[r²SCAN with HSE06 band edges] tetragonal NaBH4 (space group P42/nmc), Si_B (remark: further charges may be stable): zero phonon line (hole capture at charge -1) = 5.15 eV, relaxation energy (hole capture at charge -1) = 1.44 eV, mean phonon energy (hole capture at charge -1) = 93 meV, lower bound on the Huang Rhys factor (hole capture at charge -1) = 15.5, classical barrier to nonradiative capture (hole capture at charge -1) = 2.40 eV, emission peak if radiative (hole capture at charge -1) = 3.71 eV
[r²SCAN] monoclinic Te2O5(102) surface (space group P21), TeO-terminated, with 3 O beneath: outer atoms move out from slab middle (Te) = 0.08 Å, outer atoms move out from slab middle (O) = 0.57 Å
[r²SCAN with HSE06 band edges] orthorhombic SrY2O4 (space group Cmcm): p type limit above valence band = 1.27 eV, n type limit below conduction band = -0.28 eV
[r²SCAN] triclinic NdCuW2O8(001) surface (space group P-1), terminated by half a plane of Cu, with O beneath: outer atoms move out from slab middle (Cu) = -0.54 Å